First-principles data

Formula, Space group, System, Theory, Remark, r2SCAN adsorption energy of H relative to that of N [eV]
tetragonal Nb2Ni9Ta, I4/mmm, slab: large, DFT (r2SCAN), +0.04 eV and +0.56 eV on other faces, 0.85